Calculations on one impact of a neutral 25 eV C atom on bare Si(100), with buckled dimers (p(2×2)) (incident along the normal, on a line that passes 1.79 Å from Si at the top and 0.84 Å from Si 1.4 Å below the top, slab at 0 K) with RPBE on r2SCAN geometries (remark: not checked against measurements; not converged with the k-mesh; one trajectory, not a mean; too near zero to tell its sign) yield a net energy change after the C impact: relaxed slab with the C plus whatever left it at rest, minus pristine slab plus free C of -0.26 eV.
Calculations on one impact of a neutral 25 eV F atom on free monolayer of h-BN (incident along the normal, on a line that passes 0.71 Å from B at the top and 0.73 Å from N at the top, slab at 0 K) with r2SCAN (remark: not checked against measurements; one trajectory, not a mean) yield a net energy change after the F impact: relaxed slab with the F plus whatever left it at rest, minus pristine slab plus free F of -1.41 eV.
With PBEsol on r2SCAN geometries, we obtain for one impact of a neutral 25 eV Ar atom on pristine aluminum (100) surface (at normal incidence, lateral offsets 1.06 Å and 1.96 Å from two Al atoms at the top, surface at 0 K) (remark: not checked against measurements; one trajectory, not a mean) a permanent energy change of the relaxed substrate and any sputtered or scattered species at rest, referenced to the unbombarded substrate and free projectile of 1.32 eV.
Calculations on one impact of a neutral 25 eV Xe atom on a-SiO2 with surface Si–CH3 groups (4.1 nm⁻²) (normal incidence, aimed 0.1 Å from the highest Si atom, on a line passing 1.28 Å from H 1.7 Å above the top and 1.40 Å from C 0.8 Å above the top, slab at 0 K) with RPBE on r2SCAN geometries (remark: not checked against measurements; one trajectory, not a mean; a learned potential made the glass; too near zero to tell its sign) yield a permanent energy change of the relaxed substrate and any sputtered or scattered species at rest, referenced to the unbombarded substrate and free projectile of -0.25 eV.
Calculations on one impact of a neutral 35 eV Ar atom on bare Si0.5Ge0.5(100), with buckled dimers (p(2×2)) (incident along the normal, on a line that passes 0.80 Å from Ge at the top and 1.81 Å from Ge 1.5 Å below the top, slab at 0 K) with r2SCAN+rVV10 on r2SCAN geometries (remark: not checked against measurements; not converged with the k-mesh; one trajectory, not a mean) yield a permanent energy change of the relaxed substrate and any sputtered or scattered species at rest, referenced to the unbombarded substrate and free projectile of 3.61 eV.
With r2SCAN, we obtain for one impact of a neutral 25 eV Ar atom on pristine copper (110) surface (normal incidence, impact line 1.25 Å from a top Cu atom and 1.01 Å from another Cu atom 1.1 Å below the top, slab at 0 K) (remark: not checked against measurements; one trajectory, not a mean) a permanent energy change of the relaxed substrate and any sputtered or scattered species at rest, referenced to the unbombarded substrate and free projectile of 0.85 eV.
With RPBE on r2SCAN geometries, we obtain for one impact of a neutral 50 eV Ar atom on β-Si3N4(0001) with 6.0 OH and 6.0 NH per nm² (incident along the normal, on a line that passes 1.51 Å from H 1.1 Å above the top and 0.44 Å from H 0.5 Å above the top, slab at 0 K) (remark: not checked against measurements; a longer run might end differently; one trajectory, not a mean) a permanent energy change of the relaxed substrate and any sputtered or scattered species at rest, referenced to the unbombarded substrate and free projectile of 3.96 eV.